DFT results

We ran PET-OMat-S (machine-learned potential) on ReMnAl2Sn2 [P-4m2, no. 115] and found that its formation energy is -0.02 eV per atom.

When TiCoAl2 [P3m1, no. 156] is calculated with SevenNet-l3i5 (machine-learned potential) (remark: doubtful: it relaxed to a cell whose proportions differ from the given one's by over 8%), the formation energy is -0.18 eV per atom.